DFT results

compound & symmetry & theory & remark & result \\
\hline
Fe2Rh3Ge & P-3m1 & DFT-r2SCAN & - & calculated bandgap energy 0.00 eV \\
ReRu3Co2 & Amm2 & SevenNet-l3i5 (machine-learned potential) & - & shear modulus (VRH average) 70.68 GPa; VRH Young's modulus 195.8 GPa; Poisson's ratio (Voigt–Reuss–Hill average) 0.385; polycrystalline longitudinal sound velocity 5.455 km s⁻¹; shear sound speed (polycrystalline) 2.361 km s⁻¹; Debye temperature (elastic) 335.5 K \\
Mn₅AlSi₄ & P4/mmm & DFT-PBEsol & doubtful: it relaxed to a cell whose proportions differ from the given one's by over 8% & volume 11.0 Å³/atom \\
SiSn & P6₃mc & DFT-r2SCAN & - & volume 27.2 Å³/atom \\